Simulation summary

r2SCAN gives a Ga atom (bonded to 5 O; 3.77 Å from the defect) at an O vacancy holding one H (charge +1; as H on metal; the missing O was bonded to 1 In and 2 Ga; nearest metals Ga at 1.8 Å, In at 2.2 Å, Ga at 2.5 Å, Ga at 3.4 Å and Ga at 3.8 Å) in a-In–Ga–Zn–O with cation ratio In:Ga:Zn = 2:3:1 (remark: such values missed their lab check; a learned potential made the glass) a gallium-71 quadrupolar coupling C_Q of -35.0 MHz and an electric field gradient asymmetry parameter of 0.58. HSE06 on r²SCAN geometries gives a Ga atom (bonded to 5 O; 2.59 Å from the defect) at interstitial H (charge -1; as a hydroxyl; nearest metals Ga at 2.5 Å, Ga at 2.6 Å, Ga at 2.6 Å, In at 2.8 Å and In at 2.8 Å) in a-In–Ga–Zn–O with cation ratio In:Ga:Zn = 3:2:1 (remark: such values missed their lab check; a learned potential made the glass; it may ionize in a larger cell; metals trap two of the electrons, and in HSE06 such forms are almost never as stable as charge +1; includes a lasting rearrangement of the glass) a gallium-71 quadrupolar coupling C_Q of 21.9 MHz. HSE06 on r²SCAN geometries gives a Ga atom (bonded to 4 O; 2.76 Å from the defect) at interstitial H (charge -1; as a hydroxyl; nearest metals Ga at 2.4 Å, Ga at 2.5 Å, Ga at 2.8 Å, In at 2.9 Å and In at 3.2 Å) in amorphous In-Ga oxide (In:Ga = 1:2) (remark: such values missed their lab check; a learned potential made the glass; metals trap two of the electrons, and in HSE06 such forms are almost never as stable as charge +1; includes a lasting rearrangement of the glass) a gallium-71 quadrupolar coupling C_Q of 20.2 MHz. HSE06 on r²SCAN geometries gives a Ga atom (bonded to 4 O; 3.31 Å from the defect) at an O vacancy holding two H (charge +2; as one H on metal and a hydroxyl; the missing O was bonded to 3 Ga; nearest metals Ga at 1.9 Å, Ga at 2.3 Å, Ga at 2.5 Å, Ga at 2.7 Å and Ga at 2.9 Å) in Ga2O3 in the amorphous state (remark: such values missed their lab check; a learned potential made the glass) a gallium-71 quadrupolar coupling C_Q of 19.6 MHz. r2SCAN gives a Ga atom (bonded to 4 O; 3.61 Å from the defect) at an O vacancy (charge +2; the missing O was bonded to 2 Ga and 1 Zn; nearest metals Zn at 2.1 Å, Ga at 2.4 Å, Ga at 2.6 Å, Ga at 2.9 Å and Ga at 3.2 Å) in amorphous gallium zinc oxide with an atomic Ga:Zn ratio of 5:1 (remark: such values missed their lab check; a learned potential made the glass) a gallium-71 quadrupolar coupling C_Q of 6.6 MHz and an electric field gradient asymmetry parameter of 0.83. HSE06 on r²SCAN geometries gives a Ga atom (bonded to 4 O; 3.45 Å from the defect) at an O vacancy holding one H (charge -1; as H on metal; the missing O was bonded to 2 Ga and 1 Zn; nearest metals Ga at 1.2 Å, Ga at 1.8 Å, Zn at 2.1 Å, Ga at 3.4 Å and Ga at 3.7 Å) in amorphous gallium zinc oxide with an atomic Ga:Zn ratio of 1:1 (remark: such values missed their lab check; a learned potential made the glass; metals trap two of the electrons) a gallium-71 quadrupolar coupling C_Q of 12.4 MHz. HSE06 on r²SCAN geometries gives a Ga atom (bonded to 5 O; 3.44 Å from the defect) at an O vacancy holding one H (charge +1; as H on metal; the missing O was bonded to 1 In and 2 Ga; nearest metals Ga at 2.1 Å, In at 2.5 Å, Ga at 2.6 Å, Ga at 3.2 Å and Ga at 3.4 Å) in a-In–Ga–Zn–O with cation ratio In:Ga:Zn = 1:4:1 (remark: such values missed their lab check; a learned potential made the glass; the sign means little, as η is near 1) a gallium-71 quadrupolar coupling C_Q of -15.9 MHz. LAK on r²SCAN geometries predicts that a Ga atom (bonded to 4 O at 1.82 to 1.93 Å) in amorphous indium gallium oxide with an atomic In:Ga ratio of 1:5 (quenched sample no. 8, free of defects) (remark: such values missed their lab check; a learned potential made the glass) has a gallium-71 quadrupolar coupling C_Q of 33.8 MHz. HSE06 on r²SCAN geometries gives a Ga atom (bonded to 4 O; 3.93 Å from the defect) at interstitial H (charge -1; as H on metal; nearest metals Ga at 1.5 Å, Zn at 2.2 Å, Ga at 2.7 Å, Ga at 3.2 Å and Zn at 3.7 Å) in amorphous Ga-Zn oxide (Ga:Zn = 2:1) (remark: such values missed their lab check; a learned potential made the glass; usually not the lowest form at this charge) a gallium-71 quadrupolar coupling C_Q of 17.4 MHz. r2SCAN predicts that a Ga atom (bonded to 5 O; 2.86 Å from the defect) at an O vacancy (charge 0; the missing O was bonded to 2 In and 2 Ga; nearest metals In at 1.7 Å, Ga at 1.7 Å, In at 2.1 Å, Ga at 2.9 Å and Ga at 3.6 Å) in amorphous indium gallium oxide with an atomic In:Ga ratio of 2:1 (remark: such values missed their lab check; a learned potential made the glass; includes a lasting rearrangement of the glass) has a gallium-71 quadrupolar coupling C_Q of -20.5 MHz and an electric field gradient asymmetry parameter of 0.50. r²SCAN with semicore states gives a Ga atom (bonded to 4 O at 1.82 to 1.88 Å) in amorphous indium gallium oxide with an atomic In:Ga ratio of 3:1 (quenched sample no. 6, free of defects) (remark: such values missed their lab check; a learned potential made the glass) a gallium-71 quadrupolar coupling C_Q of 13.2 MHz. r²SCAN with semicore states predicts that a Ga atom (bonded to 4 O at 1.85 to 1.87 Å) in a-In–Ga–Zn–O with cation ratio In:Ga:Zn = 1:3:2 (quenched sample no. 8, free of defects) (remark: such values missed their lab check; a learned potential made the glass) has a gallium-71 quadrupolar coupling C_Q of -11.7 MHz.